Q: What does GGA-PBEsol give for a Zr_i center in beta-trisilicon tetranitride (in the lowest form on its migration path) (remark: not checked against measurements)?
A: The relaxation volume (charge +2, Fermi level at the valence band top) is 4.8 Å³ and the relaxation volume (charge +2, Fermi level at the conduction band bottom) is 9.1 Å³.

Q: What does HSE give for a N_i center in bixbyite diindium trioxide [Ia-3, no. 206] (in its lowest form at each charge) (remark: not checked against measurements)?
A: The relaxation volume (charge +2, Fermi level at the valence band top) is 12.6 Å³ and the relaxation volume (charge +2, Fermi level at the conduction band bottom) is 24.5 Å³.

Q: What does HSE give for a Va_Si center in c-elemental silicon (in its lowest form at each charge) (remark: the spin is unsure)?
A: The relaxation volume (charge -1, Fermi level at the valence band top) is -22.2 Å³, the relaxation volume (charge -1, Fermi level at the conduction band bottom) is -19.4 Å³, the slope of the formation energy with tensile biaxial strain in the (001) plane (charge -1, Fermi level at the valence band top, minimum over orientations) is 87 meV/%, the slope of the formation energy with tensile biaxial strain in the (001) plane (charge -1, Fermi level at the valence band top, maximum over orientations) is 339 meV/%, the slope of the formation energy with tensile strain under uniaxial stress along [110] (charge -1, Fermi level at the valence band top, minimum over orientations) is 41 meV/% and the slope of the formation energy with tensile strain under uniaxial stress along [110] (charge -1, Fermi level at the valence band top, maximum over orientations) is 238 meV/%.

Task: estimate the RPBE result for a Co_Pt center in fcc platinum (remark: the same calculation in PBEsol missed its lab check).
Answer: relaxation volume -3.3 Å³, slope of the formation energy with tensile biaxial strain in the (111) plane 35 meV/% and slope of the formation energy with tensile strain under uniaxial stress along [100] 8 meV/%

Q: What does r²SCAN give for a Be_Si center in zinc-blende carborundum (in its lowest form at each charge) (remark: the spin is unsure; not checked against measurements)?
A: The relaxation volume (charge 0) is -0.5 Å³, the slope of the formation energy with tensile biaxial strain in the (001) plane (charge 0, minimum over orientations) is -22 meV/%, the slope of the formation energy with tensile biaxial strain in the (001) plane (charge 0, maximum over orientations) is 24 meV/%, the slope of the formation energy with tensile strain under uniaxial stress along [110] (charge 0, minimum over orientations) is -32 meV/% and the slope of the formation energy with tensile strain under uniaxial stress along [110] (charge 0, maximum over orientations) is 13 meV/%.

Task: estimate the r²SCAN result for a S_Al center in B2 nickel monoaluminide [Pm-3m, no. 221] (remark: not checked against measurements).
Answer: relaxation volume 1.0 Å³, slope of the formation energy with tensile biaxial strain in the (001) plane -8 meV/% and slope of the formation energy with tensile strain under uniaxial stress along [100] -2 meV/%

Q: What does GGA-PBEsol give for a Va_C-B_C pair in cubic diamond (carbon) (in the lowest form on its migration path) (remark: the pair may not be bound; the same calculation in r2SCAN missed its lab check)?
A: The relaxation volume (charge -2, Fermi level at the valence band top) is 0.7 Å³ and the relaxation volume (charge -2, Fermi level at the conduction band bottom) is -0.9 Å³.

Q: What does DD-r2SCAN give for a F_i center in baddeleyite (zirconium(IV) oxide) (in its lowest form at each charge) (remark: not checked against measurements)?
A: The relaxation volume (charge -1, Fermi level at the valence band top) is 3.5 Å³, the relaxation volume (charge -1, Fermi level at the conduction band bottom) is 3.2 Å³, the slope of the formation energy with tensile biaxial strain in the (001) plane (charge -1, Fermi level at the valence band top) is 11 meV/% and the slope of the formation energy with tensile strain under uniaxial stress along [100] (charge -1, Fermi level at the valence band top) is -14 meV/%.

Q: What does r²SCAN give for a Mo_Al center in Mo-Al compound Mo3Al [Pm-3n, no. 223]?
A: The relaxation volume (128-site supercell) is 3.9 Å³ and the Bader charge of the antisite Mo atom is -0.06 e.

Task: estimate the HSE result for a F_O center in monoclinic hafnium(IV) oxide (in its lowest form at each charge) (remark: not checked against measurements).
Answer: relaxation volume (charge 0) 2.2 Å³

Task: estimate the r²SCAN result for a Cl_i center in CoSi2 (cobalt disilicide) [Fm-3m, no. 225] (remark: a host atom left its site as it relaxed; may depend on the cell's size).
Answer: relaxation volume (192-site supercell) 23.9 Å³, distance from the defect atom to the nearest Co atom 2.02 Å and Bader charge of the Cl defect atom -1.03 e

Task: estimate the r²SCAN result for an Al_Ru center in RuSi (ruthenium monosilicide) [Pm-3m, no. 221].
Answer: relaxation volume (216-site supercell) 3.8 Å³, distance from the defect atom to the nearest Si atom 2.59 Å and Bader charge of the Al defect atom 2.18 e